| formula | space group | case | method | remark | result |
|---|---|---|---|---|---|
| Y₂Mo₃O₁₂ | Pba2, orthorhombic | (100) face | the study of adsorption in HSE06+D4 (starting from r2SCAN's structures) | - | adsorption energy ΔE_H calculated with HSE06+D4 0.45 eV |
| ZrRuSi | P-62m, hexagonal | (11-21) face | the study of adsorption in HSE06+D4 (starting from r2SCAN's structures) | - | adsorption energy ΔE_H calculated with HSE06+D4 -1.42 eV |
| AgHg₂AlS₄ | I-42m, tetragonal | (001) face | the study of adsorption in HSE06+D4 (starting from r2SCAN's structures) | - | adsorption energy ΔE_H calculated with HSE06+D4 0.94 eV |
| Zr4CoCu | P4/mcc | (100) surface | the study of adsorption in HSE06+D4 (starting from r2SCAN's structures) | - | adsorption energy ΔE_H calculated with HSE06+D4 -1.19 eV; energy of adsorption of OH from the D4-corrected HSE06 hybrid functional -2.31 eV; hydrogen adsorption energy minus OH adsorption energy from HSE06 with the D4 dispersion correction 1.11 eV |
| antifluorite Mg₂Si | - | (111) face | the study of adsorption in HSE06+D4 (starting from r2SCAN's structures) | at this coverage | adsorption energy ΔE_H calculated with HSE06+D4 0.93 eV |
| Zr₄AsTe₅ | C2/m, monoclinic | (100) face | the study of adsorption in HSE06+D4 (starting from r2SCAN's structures) | - | adsorption energy ΔE_H calculated with HSE06+D4 0.40 eV |
| Ta₂ReOs | Fm-3m, cubic | (110) face | the study of adsorption in HSE06+D4 (starting from r2SCAN's structures) | - | adsorption energy ΔE_H calculated with HSE06+D4 -1.28 eV |
| tetradymite-type Sb₂Te₂Se | R-3m, rhombohedral | (0001) face | the study of adsorption in HSE06+D4 (starting from r2SCAN+rVV10's structures) | at this coverage | adsorption energy ΔE_H calculated with HSE06+D4 1.29 eV |
| Zr₄Os₂N | Fd-3m, cubic | (110) face | the study of adsorption in HSE06+D4 (starting from r2SCAN's structures) | on one of two sides that nearly tie | adsorption energy ΔE_H calculated with HSE06+D4 -1.22 eV |
| half-Heusler MgNiSb | F-43m, cubic | (110) face | the study of adsorption in HSE06+D4 (starting from r2SCAN's structures) | - | adsorption energy ΔE_H calculated with HSE06+D4 -0.55 eV |
| Zr₃InC₂ MAX phase | - | (0001) face | the study of adsorption in HSE06+D4 (starting from r2SCAN's structures) | - | adsorption energy ΔE_H calculated with HSE06+D4 -1.62 eV |
| Ba₂S₃ | I4₁md, tetragonal | (100) face | the study of adsorption in HSE06+D4 (starting from r2SCAN+rVV10's structures) | at this coverage | adsorption energy ΔE_H calculated with HSE06+D4 0.76 eV |
| Ca₂Pt₈Si | P-6m2, hexagonal | (10-10) face | the study of adsorption in HSE06+D4 (starting from r2SCAN's structures) | - | adsorption energy ΔE_H calculated with HSE06+D4 -1.35 eV; energy of adsorption of CO from the D4-corrected HSE06 hybrid functional -2.45 eV; hydrogen adsorption energy minus CO adsorption energy from HSE06 with the D4 dispersion correction 1.10 eV |
| HfMoSb4 | Cm | (010) surface | the study of adsorption in HSE06+D4 (starting from r2SCAN+rVV10's structures) | - | adsorption energy ΔE_H calculated with HSE06+D4 -1.35 eV |
| Ca₂Pt₆B | Fm-3m, cubic | (111) face | the study of adsorption in HSE06+D4 (starting from r2SCAN's structures) | - | adsorption energy ΔE_H calculated with HSE06+D4 -1.15 eV; energy of adsorption of CO from the D4-corrected HSE06 hybrid functional -2.39 eV; hydrogen adsorption energy minus CO adsorption energy from HSE06 with the D4 dispersion correction 1.25 eV |
| CdBe₄Te₅ | I-4m2, tetragonal | (1110) face | the study of adsorption in HSE06+D4 (starting from r2SCAN+rVV10's structures) | at this coverage | adsorption energy ΔE_H calculated with HSE06+D4 1.27 eV |
| Mg2WO5 | Cmcm | (010) surface | the study of adsorption in HSE06+D4 (starting from r2SCAN's structures) | - | adsorption energy ΔE_H calculated with HSE06+D4 -0.017 eV |
| Zr2ZnGa2 | P4/mbm | (310) surface | the study of adsorption in HSE06+D4 (starting from r2SCAN's structures) | - | adsorption energy ΔE_H calculated with HSE06+D4 -0.96 eV; adsorption energy ΔE_N calculated with HSE06+D4 -2.60 eV; HSE06-D4 adsorption energy of H relative to that of N 1.64 eV |
| BaCaTi₂O₆ | Amm2, orthorhombic | (010) face | the study of adsorption in HSE06+D4 (starting from r2SCAN's structures) | - | adsorption energy ΔE_H calculated with HSE06+D4 0.54 eV |
| Pr₂Zr₂O₇ | Fd-3m, cubic | (110) face | the study of adsorption in HSE06+D4 (starting from r2SCAN's structures) | at this coverage | adsorption energy ΔE_H calculated with HSE06+D4 -1.451 eV |
| BaRu₂B₂ | I4/mmm, tetragonal | (001) face, slab: large | the study of adsorption in HSE06+D4 (starting from r2SCAN's structures) | - | adsorption energy ΔE_H calculated with HSE06+D4 -0.291 eV |
| Li2Sr2Ni15 | R-3m | (10-11) surface | the study of adsorption in HSE06+D4 (starting from r2SCAN's structures) | - | adsorption energy ΔE_H calculated with HSE06+D4 -0.84 eV; energy of adsorption of CO from the D4-corrected HSE06 hybrid functional -2.03 eV; hydrogen adsorption energy minus CO adsorption energy from HSE06 with the D4 dispersion correction 1.19 eV |
| TaWSi | Pnma | (210) surface | the study of adsorption in HSE06+D4 (starting from r2SCAN's structures) | - | adsorption energy ΔE_H calculated with HSE06+D4 -1.05 eV |
| TiIr3Al2 | P4/mmm | (103) surface | the study of adsorption in HSE06+D4 (starting from r2SCAN's structures) | - | adsorption energy ΔE_H calculated with HSE06+D4 -1.24 eV; adsorption energy ΔE_S calculated with HSE06+D4 -3.15 eV; HSE06-D4 adsorption energy of H relative to that of S 1.91 eV |